Simulation summary

When the complex formed by an In-on-Hf substitution and a Ta-on-Hf substitution in baddeleyite-type hafnium oxide (q = 0) is calculated with DFT-r2SCAN, the average Bader charge of 2 O atoms 3.1 Å from the defect center is -1.34 e, the atoms-in-molecules (AIM) charge of one oxygen atom 3.3 Å from the defect's center is -1.32 e, the atoms-in-molecules (AIM) charge of one oxygen atom 3.4 Å from the defect's center is -1.33 e, the atoms-in-molecules (AIM) charge of one oxygen atom 3.8 Å from the defect's center is -1.33 e, the atoms-in-molecules (AIM) charge of one oxygen atom 3.9 Å from the defect's center is -1.34 e and the atoms-in-molecules (AIM) charge of one hafnium atom 4.4 Å from the defect's center is 2.65 e.
We ran r²SCAN+rVV10 on the band of the torsion of CH3 bonded to N (mixed with the skeletal bend at Hf bonded to three N and two O; rock of CH3 bonded to N; 2 modes per cell) at the reacting site after the step B-O-H* + Hf(NMe2)4 → B-O-Hf(NMe2)3* + HNMe2 (earlier: BCl3 binds at O-H and loses Cl as HCl, then H2O replaces the grafted group's Cl with OH, releasing HCl (twice)) on Q³ α-cristobalite SiO2(101) surface (4.9 SiOH nm⁻²) (cell area 1.6 nm²) (remark: not checked against measurements; the product may have lower forms; less sure, as it couples to atoms that were held) and found that its absolute IR intensity A per cell (E-field perpendicular to the surface) is 8.4 km/mol.
When La on Al's site next to a vacancy of O in α-Al2O3 (R-3c) (net spin 1 μB at charge +3 and 0 μB at charge +2) is calculated with HISS (remark: such values missed their lab check), the 0 K emission peak width (FWHM) for capture of a CBM electron by the +3 charge state is 0.83 eV.
When a C atom (bonded to N and 2 C; C-N 1.35 Å, C-C 1.40 to 1.41 Å) of intact adsorbed benzotriazole on OH-terminated m-ZrO2(-111) (4.5 bridging OH nm⁻²) (adsorbate coverage of 0.75 per nm²) is calculated with HSE06 ΔSCF on r²SCAN+rVV10 geometries (remark: its lab check passed, but had no case like this; at best metastable, as a reacted form is lower; a bond of the surface opens), the C 1s core ionization energy (relative to the vacuum level of the surface with no adsorbate, calibrated using one experimental peak) is 291.03 eV.